[r2SCAN] intermetallic Hf2V3Cr [R-3m, no. 166]: interband ε2 (0.5 eV) = 78, interband ε2 (0.75 eV) = 40, interband ε2 (1 eV) = 27, interband ε2 (1.25 eV) = 26, interband ε2 (1.5 eV) = 33, interband ε2 (2 eV) = 35
[r2SCAN] intermetallic Hf4CuAu [P4/mmm, no. 123]: interband ε2 (0.5 eV) = 68, interband ε2 (0.75 eV) = 48, interband ε2 (1 eV) = 36, interband ε2 (1.25 eV) = 27, interband ε2 (1.5 eV) = 24, interband ε2 (2 eV) = 19
[r2SCAN] intermetallic TaNi4Ag [F-43m, no. 216]: interband ε2 (3 eV) = 19, interband ε2 (5 eV) = 8.3
[r2SCAN+rVV10] Y4CuTe2Se [P2/m]: interband ε2 (0.5 eV) = 36, interband ε2 (0.75 eV) = 30, interband ε2 (1 eV) = 22, interband ε2 (1.25 eV) = 14, interband ε2 (1.5 eV) = 8.6, interband ε2 (2 eV) = 5.8
[r2SCAN] Hf2RhCu [P4/mmm]: interband ε2 (3 eV) = 9.0, interband ε2 (5 eV) = 12
[r2SCAN] La2Al3 [Fdd2]: interband ε2 (3 eV) = 11, interband ε2 (5 eV) = 8.1
[r2SCAN] calcium palladium phosphide CaPd5P [P4/mmm, no. 123]: interband ε2 (0.5 eV) = 15, interband ε2 (0.75 eV) = 15, interband ε2 (1 eV) = 30, interband ε2 (1.25 eV) = 34, interband ε2 (1.5 eV) = 23, interband ε2 (2 eV) = 23
[r2SCAN] silver bismuth platinum oxide AgBi2PtO6 [R3, no. 146]: interband ε2 (0.5 eV) = 3.1, interband ε2 (0.75 eV) = 6.3, interband ε2 (1 eV) = 5.8, interband ε2 (1.25 eV) = 3.2, interband ε2 (1.5 eV) = 1.6, interband ε2 (2 eV) = 3.9
[r2SCAN] intermetallic Sr3Ag2Ga7 [R-3m, no. 166]: interband ε2 (0.5 eV) = 87, interband ε2 (0.75 eV) = 54, interband ε2 (1 eV) = 45, interband ε2 (1.25 eV) = 31, interband ε2 (1.5 eV) = 26, interband ε2 (2 eV) = 19
[r2SCAN] Nb6VCr [I4/mmm]: interband ε2 (3 eV) = 18, interband ε2 (5 eV) = 16
[r2SCAN] intermetallic MgCu5In7 [Imm2, no. 44]: interband ε2 (3 eV) = 8.6, interband ε2 (5 eV) = 3.8
[r2SCAN+rVV10] intermetallic PdInBi [Cmcm, no. 63]: interband ε2 (0.5 eV) = 40, interband ε2 (0.75 eV) = 33, interband ε2 (1 eV) = 36, interband ε2 (1.25 eV) = 29, interband ε2 (1.5 eV) = 30, interband ε2 (2 eV) = 23